formula	symmetry	functional	result
Cu2HgSnSe2S2	C2	r2SCAN	modulus of rigidity (G) 23.0 GPa; tensile modulus 61.6 GPa; Poisson coefficient 0.34; theoretical density 6.05 g/cm^3; inverse volume compressibility 65.0 GPa; universal anisotropy factor AU 0.91
calcium platinum phosphide Ca2PtP2	C2/m	HSE06	theoretical band gap in the presence of spin-orbit coupling 0.00 eV
Hf4Ni2AsP	Pm	r2SCAN	theoretical bandgap energy 0.00 eV
C2H5Cu2N5O5S	P21/c	r²SCAN+rVV10	bulk elastic modulus 38 GPa
intermetallic ZrZn2	P63/mmc	r2SCAN	density of electronic states at εF 0.26 per eV per atom
C6H8Cu2I2N2	P-1	r²SCAN+rVV10	formation energy per atom -0.10 eV atom⁻¹
potassium gold iodide K3AuI	P21/m	r²SCAN+rVV10	λ_dip (reflectance) 730 nm; reflectance at the dip minimum 13 %
potassium cobalt oxide K3CoO2	Pnma	r2SCAN	elastic constant C11 46.7 GPa; elastic constant C12 22.0 GPa; elastic constant C13 26.2 GPa; elastic constant C22 39.7 GPa; elastic constant C23 21.5 GPa; elastic constant C33 39.9 GPa